First-principles data

r²SCAN+rVV10 predicts that wurtzite Al0.67Sc0.33N with Hf on 4.17% of the cation sites and C on 4.17% of the anion sites (stress-free, one quasi-random Al30Sc16Hf2C2N46 cell) has a (Z*11 + Z*22)/2 of Al, mean, with axis 3 along c of 2.65 e, an average cc component of the Born effective charge tensor of Al of 2.73 e, a (Z*11 + Z*22)/2 of Sc, mean, with axis 3 along c of 3.03 e, an average cc component of the Born effective charge tensor of Sc of 3.36 e, a (Z*11 + Z*22)/2 of Hf, mean, with axis 3 along c of 3.39 e and an average cc component of the Born effective charge tensor of Hf of 4.44 e.

r²SCAN+rVV10 gives wurtzite-structure AlN ((0001) film at +2% biaxial strain) a (Z*11 + Z*22)/2 of Al, mean, with axis 3 along c of 2.54 e, an average cc component of the Born effective charge tensor of Al of 2.71 e, a (Z*11 + Z*22)/2 of N, mean, with axis 3 along c of -2.54 e and an average cc component of the Born effective charge tensor of N of -2.71 e.

r²SCAN+rVV10 gives wurtzite Al0.75Sc0.25N with Mg on 6.25% of the cation sites and compensating vacancies on 2.08% of the N sites (stress-free, one quasi-random Al33Sc12Mg3N47 cell) a (Z*11 + Z*22)/2 of Al, mean, with axis 3 along c of 2.58 e, an average cc component of the Born effective charge tensor of Al of 2.68 e, a (Z*11 + Z*22)/2 of Sc, mean, with axis 3 along c of 3.00 e, an average cc component of the Born effective charge tensor of Sc of 3.36 e, a (Z*11 + Z*22)/2 of Mg, mean, with axis 3 along c of 1.85 e and an average cc component of the Born effective charge tensor of Mg of 1.82 e.

r²SCAN+rVV10 gives wurtzite Al0.67Sc0.33N with Ge on 12.5% of the cation sites and compensating vacancies on 4.17% of the cation sites (stress-free, one quasi-random Al24Sc16Ge6N48 cell) a (Z*11 + Z*22)/2 of Al, mean, with axis 3 along c of 2.67 e, an average cc component of the Born effective charge tensor of Al of 2.73 e, a (Z*11 + Z*22)/2 of Sc, mean, with axis 3 along c of 3.03 e, an average cc component of the Born effective charge tensor of Sc of 3.32 e, a (Z*11 + Z*22)/2 of Ge, mean, with axis 3 along c of 3.22 e and an average cc component of the Born effective charge tensor of Ge of 3.46 e.

r²SCAN+rVV10 predicts that polar o-HfO2 with 6.25% of the cations replaced by Al and 1.56% of the O sites left vacant as compensation ((111) film at +1% biaxial strain, one quasi-random Hf30Al2O63 cell) has a mean Born effective charge on Al atoms of 3.34 e, a mean Born effective charge on Hf atoms of 5.15 e and a mean Born effective charge on O atoms of -2.56 e.

r²SCAN+rVV10 predicts that monoclinic (P21/c) Hf0.5Zr0.5O2 with Al on 6.25% of the cation sites, compensating vacancies on 1.56% of the O sites and uncompensated vacancies on 3.12% of the O sites (stress-free, one quasi-random Hf15Zr15Al2O61 cell) has a mean Born effective charge on Al atoms of 3.36 e, a mean Born effective charge on Hf atoms of 5.10 e, a mean Born effective charge on Zr atoms of 5.02 e and a mean Born effective charge on O atoms of -2.60 e.

r²SCAN+rVV10 gives Al,Ce-codoped polar orthorhombic (Pca2_1) HfO2 with Al on 12.5% and Ce on 6.25% of the cation sites and compensating vacancies on 3.12% of the O sites (stress-free, one quasi-random Hf26Al4Ce2O62 cell) a mean Born effective charge on Al atoms of 3.36 e, a mean Born effective charge on Hf atoms of 5.14 e, a mean Born effective charge on Ce atoms of 5.34 e and a mean Born effective charge on O atoms of -2.54 e.

r²SCAN+rVV10 gives Al,F-codoped monoclinic ZrO2 (P21/c) with Al on 6.25% of cation sites and F on 3.12% of anion sites (stress-free, one quasi-random Zr30Al2O62F2 cell) a mean Born effective charge on Al atoms of 3.43 e, a mean Born effective charge on Zr atoms of 5.25 e, a mean Born effective charge on O atoms of -2.60 e and a mean Born effective charge on F atoms of -1.49 e.

r²SCAN+rVV10 gives AlN (wurtzite), B content 8.33% of all cation sites, adjacent basal planes filled in turn by B (stress-free, Al44B4N48 cell) a (Z*11 + Z*22)/2 of Al, mean, with axis 3 along c of 2.54 e, an average cc component of the Born effective charge tensor of Al of 2.71 e, a (Z*11 + Z*22)/2 of B, mean, with axis 3 along c of 2.37 e, an average cc component of the Born effective charge tensor of B of 2.28 e, a (Z*11 + Z*22)/2 of N, mean, with axis 3 along c of -2.52 e and an average cc component of the Born effective charge tensor of N of -2.67 e.

r²SCAN+rVV10 predicts that AlN (wurtzite), In content 16.7% of all cation sites, adjacent basal planes filled in turn by In (stress-free, Al40In8N48 cell) has a (Z*11 + Z*22)/2 of Al, mean, with axis 3 along c of 2.54 e, an average cc component of the Born effective charge tensor of Al of 2.78 e, a (Z*11 + Z*22)/2 of In, mean, with axis 3 along c of 2.68 e, an average cc component of the Born effective charge tensor of In of 2.47 e, a (Z*11 + Z*22)/2 of N, mean, with axis 3 along c of -2.57 e and an average cc component of the Born effective charge tensor of N of -2.73 e.

r²SCAN+rVV10 predicts that monoclinic (P21/c) Hf0.5Zr0.5O2 with Al on 6.25% of the cation sites, Gd on 6.25% of the cation sites and compensating vacancies on 3.12% of the O sites (stress-free, one quasi-random Hf14Zr14Al2Gd2O62 cell) (remark: a more distorted form of the stress-free monoclinic phase is lower) has a mean Born effective charge on Al atoms of 3.29 e, a mean Born effective charge on Hf atoms of 5.12 e, a mean Born effective charge on Zr atoms of 5.17 e, a mean Born effective charge on Gd atoms of 3.97 e and a mean Born effective charge on O atoms of -2.56 e.

r²SCAN+rVV10 gives wurtzite AlN co-doped with Be (25% of cation sites) and Hf (25% of cation sites) (stress-free, one quasi-random Al24Be12Hf12N48 cell) a (Z*11 + Z*22)/2 of Al, mean, with axis 3 along c of 2.65 e, an average cc component of the Born effective charge tensor of Al of 2.84 e, a (Z*11 + Z*22)/2 of Be, mean, with axis 3 along c of 1.88 e, an average cc component of the Born effective charge tensor of Be of 1.84 e, a (Z*11 + Z*22)/2 of Hf, mean, with axis 3 along c of 3.64 e and an average cc component of the Born effective charge tensor of Hf of 4.49 e.

r²SCAN+rVV10 gives P42/nmc-phase Hf0.5Zr0.5O2 whose cation sites are 12.5% Al and whose O sites are 3.12% vacant, the vacancies compensating the dopant (clamped to the polar phase's (111) plane at -2% biaxial strain, in its own lowest orientation, one quasi-random Hf14Zr14Al4O62 cell) (remark: the tetragonal cell is distorted, and is tetragonal only on average) a mean Born effective charge on Al atoms of 3.16 e, a mean Born effective charge on Hf atoms of 5.17 e, a mean Born effective charge on Zr atoms of 5.23 e and a mean Born effective charge on O atoms of -2.55 e.

r²SCAN+rVV10 predicts that wurtzite-type AlN containing Si at 12.5% of cation sites and charge-balancing cation vacancies at 4.17% of cation sites (stress-free, one quasi-random Al40Si6N48 cell) has a (Z*11 + Z*22)/2 of Al, mean, with axis 3 along c of 2.56 e, an average cc component of the Born effective charge tensor of Al of 2.71 e, a (Z*11 + Z*22)/2 of Si, mean, with axis 3 along c of 3.07 e, an average cc component of the Born effective charge tensor of Si of 3.17 e, a (Z*11 + Z*22)/2 of N, mean, with axis 3 along c of -2.51 e and an average cc component of the Born effective charge tensor of N of -2.66 e.

r²SCAN+rVV10 gives wurtzite AlN co-doped with Mg (8.33% of cation sites) and Si (8.33% of cation sites) ((0001) film at 0% biaxial strain, one quasi-random Al40Mg4Si4N48 cell) a (Z*11 + Z*22)/2 of Al, mean, with axis 3 along c of 2.54 e, an average cc component of the Born effective charge tensor of Al of 2.69 e, a (Z*11 + Z*22)/2 of Mg, mean, with axis 3 along c of 1.81 e, an average cc component of the Born effective charge tensor of Mg of 1.95 e, a (Z*11 + Z*22)/2 of Si, mean, with axis 3 along c of 3.09 e and an average cc component of the Born effective charge tensor of Si of 3.22 e.

r²SCAN+rVV10 predicts that wurtzite Al0.75Sc0.25N with Y on 12.5% of the cation sites (stress-free, one quasi-random Al30Sc12Y6N48 cell) has a (Z*11 + Z*22)/2 of Al, mean, with axis 3 along c of 2.64 e, an average cc component of the Born effective charge tensor of Al of 2.76 e, a (Z*11 + Z*22)/2 of Y, mean, with axis 3 along c of 3.17 e, an average cc component of the Born effective charge tensor of Y of 3.41 e, a (Z*11 + Z*22)/2 of Sc, mean, with axis 3 along c of 3.02 e and an average cc component of the Born effective charge tensor of Sc of 3.31 e.

r²SCAN+rVV10 predicts that P42/nmc-phase HfO2 whose cation sites are 12.5% Al and whose O sites are 3.12% vacant, the vacancies compensating the dopant (clamped to the polar phase's (001) plane at +2% biaxial strain, in its own lowest orientation, one quasi-random Hf28Al4O62 cell) (remark: the tetragonal cell is distorted, and is tetragonal only on average) has a mean Born effective charge on Al atoms of 3.08 e, a mean Born effective charge on Hf atoms of 5.09 e and a mean Born effective charge on O atoms of -2.50 e.

r²SCAN+rVV10 gives wurtzite AlN with Mg on 4.17% of the cation sites and Sn on 4.17% of the cation sites (stress-free, one quasi-random Al44Mg2Sn2N48 cell) a (Z*11 + Z*22)/2 of Al, mean, with axis 3 along c of 2.54 e, an average cc component of the Born effective charge tensor of Al of 2.69 e, a (Z*11 + Z*22)/2 of Mg, mean, with axis 3 along c of 1.82 e, an average cc component of the Born effective charge tensor of Mg of 1.91 e, a (Z*11 + Z*22)/2 of Sn, mean, with axis 3 along c of 3.12 e and an average cc component of the Born effective charge tensor of Sn of 3.43 e.

r²SCAN+rVV10 predicts that wurtzite Al0.67Sc0.33N alloyed with Ga at 16.7% of the cation sites ((0001) film at +1% biaxial strain, one quasi-random Al24Sc16Ga8N48 cell) has a (Z*11 + Z*22)/2 of Al, mean, with axis 3 along c of 2.65 e, an average cc component of the Born effective charge tensor of Al of 2.75 e, a (Z*11 + Z*22)/2 of Sc, mean, with axis 3 along c of 3.00 e, an average cc component of the Born effective charge tensor of Sc of 3.32 e, a (Z*11 + Z*22)/2 of Ga, mean, with axis 3 along c of 2.67 e and an average cc component of the Born effective charge tensor of Ga of 2.89 e.

r²SCAN+rVV10 predicts that polar orthorhombic (Pca21) HfO2 with Al on 6.25% of the cation sites, Sc on 6.25% of the cation sites and compensating vacancies on 3.12% of the O sites (stress-free, one quasi-random Hf28Al2Sc2O62 cell) has a mean Born effective charge on Al atoms of 3.25 e, a mean Born effective charge on Hf atoms of 5.13 e, a mean Born effective charge on Sc atoms of 3.97 e and a mean Born effective charge on O atoms of -2.55 e.

r²SCAN+rVV10 gives wurtzite AlN co-doped with Ga (12.5% of cation sites) and Lu (12.5% of cation sites) (stress-free, one quasi-random Al36Ga6Lu6N48 cell) a (Z*11 + Z*22)/2 of Al, mean, with axis 3 along c of 2.58 e, an average cc component of the Born effective charge tensor of Al of 2.71 e, a (Z*11 + Z*22)/2 of Lu, mean, with axis 3 along c of 2.81 e, an average cc component of the Born effective charge tensor of Lu of 3.04 e, a (Z*11 + Z*22)/2 of Ga, mean, with axis 3 along c of 2.59 e and an average cc component of the Born effective charge tensor of Ga of 2.79 e.

r²SCAN+rVV10 predicts that monoclinic HfO2 (P21/c) alloyed with Al and Ta at 3.12% and 3.12% of the metal sites, respectively (stress-free, one quasi-random Hf30AlTaO64 cell) has a mean Born effective charge on Al atoms of 3.49 e, a mean Born effective charge on Hf atoms of 5.13 e, a mean Born effective charge on Ta atoms of 6.14 e and a mean Born effective charge on O atoms of -2.56 e.

r²SCAN+rVV10 gives Al,F-codoped monoclinic HfO2 (P21/c) with Al on 3.12% of cation sites and F on 1.56% of anion sites (stress-free, one quasi-random Hf31AlO63F cell) a mean Born effective charge on Al atoms of 3.40 e, a mean Born effective charge on Hf atoms of 5.11 e, a mean Born effective charge on O atoms of -2.55 e and a mean Born effective charge on F atoms of -1.50 e.

r²SCAN+rVV10 gives Al-doped monoclinic HfO2 (P21/c) with Al on 6.25% of cation sites and charge-compensating vacancies on 1.56% of O sites (stress-free, one quasi-random Hf30Al2O63 cell) a mean Born effective charge on Al atoms of 3.31 e, a mean Born effective charge on Hf atoms of 5.08 e and a mean Born effective charge on O atoms of -2.52 e.

r²SCAN+rVV10 predicts that tetragonal (P42/nmc) HfO2 with Al on 6.25% of the cation sites and Nb on 6.25% of the cation sites (clamped to the polar phase's (001) plane at 0% biaxial strain, in its own lowest orientation, one quasi-random Hf28Al2Nb2O64 cell) (remark: the tetragonal cell is distorted, and is tetragonal only on average) has a mean Born effective charge on Al atoms of 3.25 e, a mean Born effective charge on Hf atoms of 5.17 e, a mean Born effective charge on Nb atoms of 6.06 e and a mean Born effective charge on O atoms of -2.55 e.

r²SCAN+rVV10 predicts that wurtzite AlN with oxygen substituted on 6.25% of anion sites and a compensating cation-vacancy concentration of 2.08% of cation sites ((0001) film at -1% biaxial strain, Al47N45O3 cell) has a (Z*11 + Z*22)/2 of Al, mean, with axis 3 along c of 2.53 e, an average cc component of the Born effective charge tensor of Al of 2.67 e, a (Z*11 + Z*22)/2 of N, mean, with axis 3 along c of -2.51 e, an average cc component of the Born effective charge tensor of N of -2.62 e, a (Z*11 + Z*22)/2 of O, mean, with axis 3 along c of -1.98 e and an average cc component of the Born effective charge tensor of O of -2.53 e.

r²SCAN+rVV10 predicts that Al,Sc-codoped polar orthorhombic (Pca2_1) ZrO2 with Al on 3.12% and Sc on 3.12% of the cation sites and compensating vacancies on 1.56% of the O sites (stress-free, one quasi-random Zr30AlScO63 cell) has a mean Born effective charge on Al atoms of 3.34 e, a mean Born effective charge on Zr atoms of 5.34 e, a mean Born effective charge on Sc atoms of 4.02 e and a mean Born effective charge on O atoms of -2.66 e.

r²SCAN+rVV10 predicts that baddeleyite-type (P21/c) HfO2 with Al substituting 6.25% of the cations, dopant-compensating vacancies on 1.56% of the O sites and additional uncompensated vacancies on 1.56% of the O sites (stress-free, one quasi-random Hf30Al2O62 cell) has a mean Born effective charge on Al atoms of 3.37 e, a mean Born effective charge on Hf atoms of 5.03 e and a mean Born effective charge on O atoms of -2.54 e.

r²SCAN+rVV10 predicts that wurtzite Al0.75Sc0.25N alloyed with La at 16.7% of the cation sites ((0001) film at +3% biaxial strain, one quasi-random Al28Sc12La8N48 cell) has a (Z*11 + Z*22)/2 of Al, mean, with axis 3 along c of 2.67 e, an average cc component of the Born effective charge tensor of Al of 2.77 e, a (Z*11 + Z*22)/2 of La, mean, with axis 3 along c of 3.87 e, an average cc component of the Born effective charge tensor of La of 3.87 e, a (Z*11 + Z*22)/2 of Sc, mean, with axis 3 along c of 3.04 e and an average cc component of the Born effective charge tensor of Sc of 3.43 e.

r²SCAN+rVV10 gives wurtzite Al0.67Sc0.33N with 4.17% Ti on the cation sublattice and 4.17% C on the anion sublattice (stress-free, one quasi-random Al30Sc16Ti2C2N46 cell) a (Z*11 + Z*22)/2 of Al, mean, with axis 3 along c of 2.67 e, an average cc component of the Born effective charge tensor of Al of 2.78 e, a (Z*11 + Z*22)/2 of Sc, mean, with axis 3 along c of 3.02 e, an average cc component of the Born effective charge tensor of Sc of 3.32 e, a (Z*11 + Z*22)/2 of Ti, mean, with axis 3 along c of 3.19 e and an average cc component of the Born effective charge tensor of Ti of 3.41 e.

r²SCAN+rVV10 predicts that polar orthorhombic (Pca21) ZrO2 with Al on 12.5% of the cation sites, Ti on 6.25% of the cation sites and compensating vacancies on 3.12% of the O sites (stress-free, one quasi-random Zr26Al4Ti2O62 cell) has a mean Born effective charge on Al atoms of 3.35 e, a mean Born effective charge on Zr atoms of 5.28 e, a mean Born effective charge on Ti atoms of 5.14 e and a mean Born effective charge on O atoms of -2.60 e.

r²SCAN+rVV10 predicts that wurtzite AlN with Lu on 33.3% of the cation sites ((0001) film at +2% biaxial strain, one quasi-random Al32Lu16N48 cell) has a (Z*11 + Z*22)/2 of Al, mean, with axis 3 along c of 2.64 e, an average cc component of the Born effective charge tensor of Al of 2.78 e, a (Z*11 + Z*22)/2 of Lu, mean, with axis 3 along c of 2.83 e, an average cc component of the Born effective charge tensor of Lu of 3.25 e, a (Z*11 + Z*22)/2 of N, mean, with axis 3 along c of -2.71 e and an average cc component of the Born effective charge tensor of N of -2.94 e.